* ScLi₂CsI₆ (space group R-3): r2SCAN + spin-orbit coupling valence-band spin splitting 0.00 meV, linear-in-k valence-band spin-splitting parameter 0.00 eV Å, SOC-induced conduction-band spin splitting 0.00 meV, coefficient α of the linear-in-k spin splitting in the conduction band 0.00 eV Å
* C₁₂H₁₆ClN (space group P2₁): r2SCAN + spin-orbit coupling valence-band spin splitting 0.00 meV, SOC-induced conduction-band spin splitting 0.00 meV
* C18H28Cl4N4O10S2Zn (space group P-1): r2SCAN + spin-orbit coupling valence-band spin splitting 0.00 meV, linear-in-k valence-band spin-splitting parameter 0.00 eV Å, SOC-induced conduction-band spin splitting 0.00 meV, coefficient α of the linear-in-k spin splitting in the conduction band 0.00 eV Å
* K2NaGaAs2 (space group Ibam): r2SCAN + spin-orbit coupling valence-band spin splitting 0.00 meV, linear-in-k valence-band spin-splitting parameter 0.00 eV Å, SOC-induced conduction-band spin splitting 0.00 meV, coefficient α of the linear-in-k spin splitting in the conduction band 0.00 eV Å
* TcCdO₄Br (space group C2/m): r2SCAN + spin-orbit coupling valence-band spin splitting 0.00 meV, linear-in-k valence-band spin-splitting parameter 0.00 eV Å, SOC-induced conduction-band spin splitting 0.00 meV, coefficient α of the linear-in-k spin splitting in the conduction band 0.00 eV Å
* ordered Na₀.₈Li₀.₂At (space group R-3m): r2SCAN + spin-orbit coupling valence-band spin splitting 0.00 meV, linear-in-k valence-band spin-splitting parameter 0.00 eV Å, SOC-induced conduction-band spin splitting 0.00 meV, coefficient α of the linear-in-k spin splitting in the conduction band 0.00 eV Å
* C₂₄H₁₈N₆O₂ (space group P-1): r2SCAN + spin-orbit coupling valence-band spin splitting 0.00 meV, linear-in-k valence-band spin-splitting parameter 0.00 eV Å, SOC-induced conduction-band spin splitting 0.00 meV, coefficient α of the linear-in-k spin splitting in the conduction band 0.00 eV Å
* Ni₄Hf₃Sb₂As₂ (space group I-42m): r2SCAN + spin-orbit coupling valence-band spin splitting 31 meV, linear-in-k valence-band spin-splitting parameter 0.22 eV Å, SOC-induced conduction-band spin splitting 0.00 meV, coefficient α of the linear-in-k spin splitting in the conduction band 0.17 eV Å
* Zn₂BO₄H (space group P2₁): r2SCAN + spin-orbit coupling valence-band spin splitting 2 meV, SOC-induced conduction-band spin splitting 0.00 meV
* RbK2TlCl4 (space group P2/m): r2SCAN + spin-orbit coupling valence-band spin splitting 0.00 meV, linear-in-k valence-band spin-splitting parameter 0.00 eV Å, SOC-induced conduction-band spin splitting 0.00 meV, coefficient α of the linear-in-k spin splitting in the conduction band 0.00 eV Å
* C₉H₈BrNO₂ (space group P-1): r2SCAN + spin-orbit coupling valence-band spin splitting 0.00 meV, linear-in-k valence-band spin-splitting parameter 0.00 eV Å, SOC-induced conduction-band spin splitting 0.00 meV, coefficient α of the linear-in-k spin splitting in the conduction band 0.00 eV Å
* C₁₆H₁₄O₁₀ (space group P-1): r2SCAN + spin-orbit coupling valence-band spin splitting 0.00 meV, linear-in-k valence-band spin-splitting parameter 0.00 eV Å, SOC-induced conduction-band spin splitting 0.00 meV, coefficient α of the linear-in-k spin splitting in the conduction band 0.00 eV Å